First-principles data

LC-ωPBE-D3(BJ)/SMD//B3LYP-D4 predicts that the reaction of the silicon oxynitride model cluster Si(NH<sub>2</sub>)(OH)<sub>2</sub>-OSiH<sub>3</sub> with H<sub>3</sub>PO<sub>4</sub> and H<sub>3</sub>O⁺ in water to break the Si–O bond (associative route in 1 M pre-associated etchant with 3 extra explicit solvent waters) (remark: this method missed its lab check; the change with temperature is unreliable; B3LYP-D4 and ωB97M-V disagree, so the saddle may be misplaced) has a common logarithm of the transition-state theory (TST) rate per bond per second with 1 molar pre-associated etchant at 80 °C of 6.2 and a common logarithm of the transition-state theory (TST) rate per bond per second with 1 molar pre-associated etchant at 160 °C of 5.4.
LC-ωPBE-D3(BJ)/SMD//B3LYP-D4 gives the aqueous cleavage of the Al-N bond of Al(OH)2(H2O)-NHAl(OH)2(H2O) (a cluster model of AlN) by acetic acid (3 further explicit waters, etchant at 1 mol/L, a path on which the metal first binds the new group) (remark: this method missed its lab check; rough, as its top isn't a saddle; the metal has fewer neighbors than in many solids, so may react far more easily than its film; the metal may hold too few waters; ωB97M-V's barriers on metals are below measured ones; forms with a further bridge, which can be much lower, were left out) a log10 of the reaction rate per bond in 1/s from the Eyring equation at 25 °C with 1 M etchant of 3.4.